## HCOOH on a-HfO2 with 6.7 F per nm², coverage 0.84 per nm², reacted: split into CHO2 (on Hf) and H (on O), 1 O-H bond opened
r²SCAN+rVV10 results
remark: not checked against measurements; one small patch, and a learned potential made the glass; the surface is metastable, as it has a lower form; other products may be lower
energy change on reactive adsorption of the gas-phase molecule (negative if exothermic): -1.82 eV

## HBr adsorbed on a bare TaC(100) slab, coverage 0.78 per nm², reacted: split into Br (on Ta) and H (on Ta), 1 Br-H bond opened
vdW-DF2 results
remark: the same calculation in r2SCAN+rVV10 missed its lab check
energy change on reactive adsorption of the gas-phase molecule (negative if exothermic): -1.85 eV

## H2O2 adsorbed on a bare Cu2O(111) slab, coverage 0.81 per nm², reacted: split into 2 × OH (on Cu), 1 O-O bond opened
RPBE-D3//r²SCAN+rVV10 results
remark: other products may be lower
energy change on reactive adsorption of the gas-phase molecule (negative if exothermic): -2.88 eV

## RuO4 on the 2×1 Si(100) surface, each dimer half NH2- and half H-terminated, with the NH2 ends all on one side of the row, coverage 0.85 per nm², reacted: split into RuO (on Si) and 3 × O (on Si), 3 Ru-O bonds opened
HSE06-D3//r²SCAN+rVV10 results
remark: not checked against measurements; other products may be lower
energy change on reactive adsorption of the gas-phase molecule (negative if exothermic): -9.17 eV

## ClF3 adsorbed at a hydroxylated β-Ga2O3(010) surface with 5.8 singly coordinated and 5.8 bridging OH per nm², coverage 0.73 per nm², reacted: split into F2Cl (on O) and F (on Ga), 1 Cl-F bond opened
rev-vdW-DF2//r²SCAN+rVV10 results
remark: not checked against measurements; other products may be lower
energy change on reactive adsorption of the gas-phase molecule (negative if exothermic): -2.17 eV

## CO adsorbed on GaN(10-10), with one OH on each top Ga and one H on each top N, coverage 1.01 per nm², reacted: CHO2 (with OH from the surface, on Ga)
RPBE-D3//r²SCAN+rVV10 results
remark: not checked against measurements; other products may be lower
energy change on reactive adsorption of the gas-phase molecule (negative if exothermic): -0.19 eV

## HCOOH adsorbed on bare bixbyite-structured In2O3(111), coverage 0.56 per nm², reacted: split into CHO2 (on In) and H (on O), 1 O-H bond opened
r²SCAN+rVV10 results
remark: other products may be lower
energy change on reactive adsorption of the gas-phase molecule (negative if exothermic): -2.74 eV

## SiMe3Cl adsorbed on TiN(111), with a full layer of F in the places of the next N, coverage 1.08 per nm², reacted: split into SiC3H9F (with F from the surface, unbound) and Cl (on Ti), 1 Si-Cl bond opened
rev-vdW-DF2 results
remark: not checked against measurements; an idealized termination; other products may be lower
energy change on reactive adsorption of the gas-phase molecule (negative if exothermic): -0.79 eV

## pyridine adsorbed on Ge(100)-(2×1), with one SH and one H on each dimer, and every SH on the same side of the row, coverage 0.78 per nm², reacted: C5H6N (with H from the surface, unbound)
rev-vdW-DF2//r²SCAN+rVV10 results
remark: not checked against measurements; other products may be lower
energy change on reactive adsorption of the gas-phase molecule (negative if exothermic): -0.70 eV

## Ta(NMe2)5 adsorbed on fluorinated rutile TiO2(110), with 5.2 terminal F and 5.2 bridging F per nm², coverage 0.87 per nm², reacted: TaC10H30N5F (with F from the surface, unbound), 1 N-N bond formed
rev-vdW-DF2//r²SCAN+rVV10 results
remark: not checked against measurements; electrons probably enter the slab's conduction band, so it's sensitive to the cell and method; depends on the slab's thickness; the surface is metastable, as it has a lower form; other products may be lower
energy change on reactive adsorption of the gas-phase molecule (negative if exothermic): -1.70 eV

## H2O2 adsorbed on bare bixbyite-structured Y2O3(111), coverage 0.52 per nm², reacted: split into O2H (on Y) and H (on O), 1 O-H bond opened
ωB97M-V//r²SCAN+rVV10 results
remark: other products may be lower
energy change on reactive adsorption of the gas-phase molecule (negative if exothermic): -3.03 eV

## SiMe3Cl adsorbed on bare β-Si3N4(10-10), coverage 0.76 per nm², reacted: split into SiC3H9 (on N) and Cl (on Si), 1 Si-Cl bond opened
HSE06-D3//r²SCAN+rVV10 results
remark: not checked against measurements; other products may be lower
energy change on reactive adsorption of the gas-phase molecule (negative if exothermic): -4.12 eV

## NH2 adsorbed on diamond(111), with one H on each top C atom, coverage 1.14 per nm², reacted: NH3 (with H from the surface, unbound)
HSE06-D3//r²SCAN+rVV10 results
remark: not checked against measurements; other products may be lower
energy change on reactive adsorption of the gas-phase molecule (negative if exothermic): -0.63 eV